Ga2PdY (Cmcm), (0 1 0) facet, film 5.0 angstroms in thickness
functional: r2SCAN
surface energy per unit area: 1.24 J/m2